First-principles data

When Ta4CS5 [C2/m] is calculated with r2SCAN, the C46 is -9.9 GPa.

When Ba8Pd3Pt2 [C2/m] is calculated with r2SCAN, the C46 is 0.9 GPa.

We ran r2SCAN on CoNi3Si4 [P21/m] and found that its C46 is -1.8 GPa.

When MnSnO4 [I-4m2] is calculated with r2SCAN+U, the C11 is 342 GPa, the C12 is 79.6 GPa, the C13 is 113 GPa, the C33 is 249 GPa, the C44 is 39.4 GPa and the C66 is 48.6 GPa.

When CaMg11Pd [C2/m] is calculated with r2SCAN, the C11 is 72.3 GPa, the C12 is 26.3 GPa, the C13 is 25.9 GPa, the C22 is 64.2 GPa, the C23 is 37.7 GPa and the C33 is 63.8 GPa.

When Pd9Au2In [P4/mmm] is calculated with r2SCAN, the C11 is 203 GPa, the C12 is 155 GPa, the C13 is 157 GPa, the C33 is 205 GPa, the C44 is 69.3 GPa and the C66 is 66.2 GPa.

We ran r2SCAN+rVV10 on C11H14Ag2I3NS2 [P-1] and found that its C11 is 21.0 GPa, its C12 is 9.9 GPa, its C13 is 9.1 GPa, its C22 is 17.8 GPa, its C23 is 9.8 GPa and its C33 is 24.1 GPa.

When BaLaIn [P4/nmm] is calculated with r2SCAN, the C11 is 40.2 GPa, the C12 is 7.1 GPa, the C13 is 18.9 GPa, the C33 is 40.3 GPa, the C44 is 11.3 GPa and the C66 is 14.7 GPa.

When Sr2RuCu3Ge4 [P-4m2] is calculated with r2SCAN, the C11 is 141 GPa, the C12 is 48.4 GPa, the C13 is 64.6 GPa, the C33 is 132 GPa, the C44 is 52.3 GPa and the C66 is 35.1 GPa.

When quadruple perovskite NaMn7O12 [Im-3] is calculated with r2SCAN+U, the C11 is 298 GPa, the C12 is 153 GPa and the C44 is 92.7 GPa.

We ran r2SCAN+U on K2MnV4O12 [P21/c] and found that its C46 is -6.1 GPa.

We ran r2SCAN on CrPdAl2 [P4/mmm] and found that its C11 is 245 GPa, its C12 is 21.1 GPa, its C13 is 119 GPa, its C33 is 179 GPa, its C44 is 113 GPa and its C66 is 1.8 GPa.

We ran r2SCAN+rVV10 on CaMn2Bi2 [P-3m1] and found that its C11 is 77.4 GPa, its C12 is 28.2 GPa, its C13 is 27.0 GPa, its C33 is 73.0 GPa, its C44 is 25.1 GPa and its C14 is 8.0 GPa.

We ran r2SCAN on La4Ge2Te [I-42d] and found that its C11 is 91.5 GPa, its C12 is 19.0 GPa, its C13 is 27.7 GPa, its C33 is 94.5 GPa, its C44 is 24.4 GPa and its C66 is 21.3 GPa.

We ran r2SCAN on Sr2ZnInO5 [Cmc21] and found that its C11 is 217 GPa, its C12 is 91.5 GPa, its C13 is 71.0 GPa, its C22 is 206 GPa, its C23 is 82.9 GPa and its C33 is 154 GPa.

We ran r2SCAN on Zr3Ni6Zn2 [Im-3m] and found that its C11 is 222 GPa, its C12 is 118 GPa and its C44 is 93.6 GPa.